Calculated properties

Crystal; System; Method; Remark; Result
amorphous In-Ga-Zn oxide (In:Ga:Zn = 3:1:1); "O atom (of a hydroxyl; neighbours In at 2.12 Å (which has 5 O), In at 2.31 Å (6 O); H at 0.979 Å; 0.98 Å from the defect) at interstitial H (charge +1; as a hydroxyl; nearest metals In at 2.5 Å, Ga at 2.6 Å, In at 2.7 Å, In at 2.7 Å and In at 2.8 Å), 1 eV broadening, energy scale calibrated to ZnO's measured peak"; r2SCAN with a full core hole; "such values missed their lab check; a learned potential made the glass"; "oxygen K-edge photoabsorption onset (defined by σ reaching 0.25 Mb) 532.79 eV; centroid energy of the O K-edge absorption spectrum between 528 and 548 eV 539.00 eV; location of the 1st of 2 maxima in the O K-edge absorption cross-section 535.0 eV; O K-edge absorption peak energy (2nd of 2 peaks) 538.0 eV"
one K adatom on free-standing monolayer 1T-PtSe2 with one Pt vacancy; -; HSE06+rVV10 on r2SCAN+rVV10 geometries; "the same calculation in r2SCAN+rVV10 missed its lab check; the highest hop lies on one face, not in the crossing"; "ΔETS for atom permeation, referenced to the gas-phase atom -1.47 eV; ΔETS for passing through the sheet (ref. adatom on pristine sheet) 0.47 eV"